First-principles data

- strontium nickel silicide (SrNiSi3) [I4mm], element: Ni: r2SCAN, harmonic 1D u_rms(Ni) at 298 K (r2SCAN) 0.071 angstrom